DFT results

Cd<sub>6</sub>Ag<sub>2</sub>Ga [P-3m1] by revTPSS → DOS within ~0.2 eV of E<sub>F</sub> 0.291 states/eV per atom
Sr<sub>4</sub>TiGeO<sub>8</sub> [Cmmm], on the lattice of Sr4SiGeO8 by r2SCAN (remark: doubtful) → hole eff. mass (directional harmonic avg.) 1.405 m₀
CdGeO<sub>3</sub> [R-3c] by r2SCAN → mass density 7.459 g cm⁻³, average distance from each atom to its closest neighbor 1.972 Å, cell length a 5.273 Å, c 12.93 Å, mean distance between the cadmium site and the 3 closest atoms 2.205 Å; vs experimental value: CdGeO3 (diopside type, C2/c): density = 5.7 g/cm³ (direct density measurement)
YCo<sub>2</sub>Si<sub>2</sub> [I4/mmm], at 10 GPa by r2SCAN → DOS within ~0.2 eV of E<sub>F</sub> 0.441 states/eV per atom
BaSeP2O8 [C2/m] by MACE-MPA-0 (machine-learned potential) → volume per atom 14.6 Å^3/atom
SrPb4Se4S [Immm], -3% biaxial strain in the (100) plane, other dimensions held by PBEsol → strain energy E<sub>s</sub> 22.02 meV atom⁻¹, average in-plane stress (tensile positive) -4.414 GPa
Co<sub>4</sub>Ag<sub>3</sub>Al [Cm] by PBEsol → magnetic moment 0.69 Bohr magnetons per atom
Lu2WMo [P4mm] by r2SCAN → volume per atom 21.6 Å^3/atom
NbMoCo<sub>4</sub> [F-43m], on the lattice of MnNbCo4 by PBEsol → DOS within ~0.2 eV of E<sub>F</sub> 1.776 states/eV per atom
MgVCo<sub>4</sub>Ga<sub>2</sub> [P4/mmm] by MACE-MPA-0 (machine-learned potential) → polycrystalline shear modulus in the Voigt-Reuss-Hill approximation 74.84 GPa, VRH Young's modulus 195.1 GPa, stiffness matrix element C11 298.7 GPa, stiffness matrix element C12 63.43 GPa, stiffness matrix element C13 139.2 GPa, stiffness matrix element C33 206.7 GPa
Pb<sub>2</sub>CdSnSe<sub>2</sub>S<sub>2</sub> [Pm], +0.8% biaxial strain in the (100) plane by HSE06 → theoretical E<sub>g</sub>^dir 0.270 eV
YTaBi<sub>2</sub>O<sub>8</sub> [Immm] by PBEsol (remark: doubtful: the cells may differ in a second way, such as a distortion that only some of them made, so their differences needn't come from the stated change) → total energy with respect to the Cmmm-ordered phase -4.164 meV atom⁻¹